{"compound": "Fe2CrGe", "space_group": "I4/mmm", "method": "r2SCAN meta-GGA", "first-neighbor distance r(Cr–Ge) [Å]": 2.57, "smallest iron–iron separation d_min [Å]": 2.57}
{"compound": "Pd8PtSb2", "space_group": "C2/m", "method": "r2SCAN meta-GGA", "lightness (L*)": 81, "a*": 2, "CIELAB b* (+ yellow, − blue)": 2, "CIELAB chroma C*": 3}
{"compound": "Au₅Ge₃La₂", "space_group": "No. 72", "method": "r2SCAN meta-GGA", "D(EF) [per eV per atom]": 0.40}
{"compound": "Mn₃NiSc₂", "space_group": "No. 194", "method": "r2SCAN meta-GGA", "first-neighbor distance r(Mn–Ni) [Å]": 2.55, "first-neighbor distance r(Sc–Mn) [Å]": 2.98}
{"compound": "CuGa₄Ir₅", "space_group": "No. 123", "method": "r2SCAN meta-GGA", "unscreened free-electron (Drude) plasma energy [eV]": 5.02, "unscreened plasma energy (minimum over polarisation directions) [eV]": 3.90, "energy of the lowest plasmon mode [eV]": 20.53, "fraction of incident sunlight absorbed by an opaque specimen [%]": 44, "T_lum (film thickness 10 nm) [%]": 27, "width of the photon-energy range with hyperbolic dispersion [eV]": 0.00}
{"compound": "InPtSc", "space_group": "No. 62", "method": "r2SCAN meta-GGA", "In quadrupolar coupling constant CQ (absolute value) [MHz]": 232, "highest NQR transition frequency for In [MHz]": 38.0}
{"compound": "CuLa₄Pd₁₂", "space_group": "No. 229", "method": "r2SCAN meta-GGA", "lightness (L*)": 75, "a*": -3, "CIELAB b* (+ yellow, − blue)": -1, "CIELAB chroma C*": 3}
{"compound": "AmO₃Sc", "space_group": "No. 62", "method": "r2SCAN meta-GGA", "formation energy relative to the convex hull [meV atom⁻¹]": 10, "cohesive energy per atom [eV atom⁻¹]": 6.49, "ρ_calc [g/cm³]": 8.69, "DFT+SOC formation energy [eV atom⁻¹]": -3.559}
{"compound": "B₁₀La₂Ru", "space_group": "No. 55", "method": "r2SCAN meta-GGA", "orbital-resolved DOS at EF for La 5d (eV⁻¹ per La atom)": 0.16, "orbital-resolved DOS at EF for La 4f (eV⁻¹ per La atom)": 0.032, "orbital-resolved DOS at EF for Ru 4d (eV⁻¹ per Ru atom)": 0.26, "orbital-resolved DOS at EF for B 2p (eV⁻¹ per B atom)": 0.051}
{"compound": "CuFeO₅P", "space_group": "No. 62", "method": "r²SCAN+U", "K0 [GPa]": 152}
{"compound": "La2NI3", "space_group": "C2/m", "method": "r²SCAN+rVV10", "electric field gradient Vzz at N [×10²¹ V/m²]": 1.93, "N-site field-gradient asymmetry parameter": 0.23, "N quadrupolar coupling constant CQ (absolute value) [MHz]": 0.954, "highest NQR transition frequency for N [MHz]": 0.772}
{"compound": "BaO₆SeW", "space_group": "No. 14", "method": "r2SCAN meta-GGA", "elastic tensor component C44 [GPa]": 46.0, "elastic tensor component C55 [GPa]": 22.0, "elastic tensor component C66 [GPa]": 28.5, "elastic tensor component C15 [GPa]": 3.4, "elastic tensor component C25 [GPa]": -2.5, "elastic tensor component C35 [GPa]": 0.4}
{"compound": "YSc5", "space_group": "P-62m", "method": "r2SCAN meta-GGA", "magnetic polarization J [T]": 0.30, "spin polarization at EF [%]": -23}
{"compound": "O₅V₂", "space_group": "No. 63", "method": "r²SCAN + spin-orbit coupling", "spin splitting of the valence band [meV]": 0.00, "k-linear spin-splitting coefficient of the valence band [eV Å]": 0.00, "magnitude of the conduction-band spin splitting [meV]": 0.00, "k-linear conduction-band spin-splitting coefficient [eV Å]": 0.00}
{"compound": "Cs3KCr2O8", "space_group": "P-3m1", "method": "HSE06 hybrid DFT", "computed minimum direct band gap [eV]": 4.58, "computed band gap including spin-orbit coupling [eV]": 4.55}
{"compound": "CaCo₅Zn₇", "space_group": "No. 44", "method": "r2SCAN meta-GGA", "D(EF) [per eV per atom]": 0.27}